r2SCAN gives the (221) surface of Ti2MnOs in Fm-3m a surface energy per unit area of 2.42 J/m^2.
r2SCAN gives the ScZr2Co(011) surface in Pnma, No. 62 (spin-paired calculation) a surface energy per unit area of 1.58 J/m^2.
r2SCAN gives the Mn4Co3(3-2-12) surface in R-3, No. 148 a surface energy per unit area of 2.34 J/m^2.
r2SCAN gives the CuSi15B8P8(100) surface in C2, No. 5 a surface energy per unit area of 1.50 J/m^2.
r2SCAN predicts that the PdV2O6(011) surface in P-1, No. 2 has a surface energy per unit area of 0.71 J/m^2.
r2SCAN predicts that the Ba7In3O2(100) surface in Cmmm, No. 65 has a surface energy per unit area of 0.45 J/m^2.
r2SCAN predicts that the Nb3Co3C(100) surface in Fd-3m, No. 227 has a surface energy per unit area of 2.82 J/m^2.
r2SCAN+rVV10 predicts that the CaTlBi2(111) surface in P4/mmm, No. 123 has a surface energy per unit area of 0.52 J/m^2.
r2SCAN gives the Hg8Cd7PdO16(120) surface in C2/m, No. 12 a surface energy per unit area of 0.39 J/m^2.
r2SCAN gives the Mg2Cu(113) surface in Fddd, No. 70 a surface energy per unit area of 1.11 J/m^2.
r2SCAN predicts that the (110) surface of Er2Ni21B6 in Fm-3m has a surface energy per unit area of 2.41 J/m^2.
r2SCAN gives the Al2CS(112) surface in I-42d, No. 122 a surface energy per unit area of 1.57 J/m^2.
PBEsol predicts that the Zr5Sn3C(11-22) surface in P63/mcm, No. 193 has a surface energy per unit area of 1.76 J/m^2.
r2SCAN predicts that the Gd2Al3(331) surface in Fdd2, No. 43 has a surface energy per unit area of 1.21 J/m^2.
r2SCAN predicts that the (01-18) surface of Ti3Ir3Al2 in R3m has a surface energy per unit area of 2.25 J/m^2.
r2SCAN gives the Sr3Si2(103) surface in P43212, No. 96 (remark: perhaps lowered by a distortion) a surface energy per unit area of 0.70 J/m^2.
r2SCAN gives the BaMg7Cd24Te32(110) surface in Fmm2, No. 42 a surface energy per unit area of 0.63 J/m^2.
r2SCAN predicts that the SrPd2Tl2(013) surface in Pnma, No. 62 has a surface energy per unit area of 0.67 J/m^2.
r2SCAN+rVV10 gives the (0001) surface of Rb3Bi2I6Br3 in P-3m1 a surface energy per unit area of 0.09 J/m^2.
r2SCAN predicts that the SrPd3Zn2(30-31) surface in P6/mmm, No. 191 has a surface energy per unit area of 1.23 J/m^2.
r2SCAN predicts that the Ti11OsB24(10-11) surface in R-3m, No. 166 has a surface energy per unit area of 2.84 J/m^2.
r2SCAN predicts that the Na7LiSr8Mn8H48(001) surface in Cm, No. 8 (remark: may be polar) has a surface energy per unit area of 0.40 J/m^2.
r2SCAN predicts that the ZrTi2O6(110) surface in C2/m, No. 12 (remark: perhaps lowered by a distortion) has a surface energy per unit area of 0.90 J/m^2.
PBEsol predicts that the Ac3P2S(105) surface in Immm, No. 71 has a surface energy per unit area of 0.82 J/m^2.
r2SCAN predicts that the Sc2ZnO(10-14) surface in R-3m, No. 166 has a surface energy per unit area of 1.10 J/m^2.
r2SCAN predicts that the (10-1) surface of TlZnPO4 in P21 has a surface energy per unit area of 0.48 J/m^2.
r2SCAN+rVV10 predicts that the Li2B2Se5(110) surface in Cmcm, No. 63 has a surface energy per unit area of 0.25 J/m^2.
r2SCAN predicts that the (001) surface of CsVOF4 in Pnma has a surface energy per unit area of 0.11 J/m^2.
r2SCAN+rVV10 predicts that the BeCdSn2As4(112) surface in I-42m, No. 121 (remark: may be polar) has a surface energy per unit area of 0.93 J/m^2.
r2SCAN gives the Ba3SrTa2O9(0001) surface in P63/mmc, No. 194 a surface energy per unit area of 0.91 J/m^2.
r2SCAN+rVV10 gives the (110) surface of ScInS3 in C2/m a surface energy per unit area of 0.65 J/m^2.
r2SCAN+rVV10 gives the (001) surface of Si3As4 in I-42m a surface energy per unit area of 0.76 J/m^2.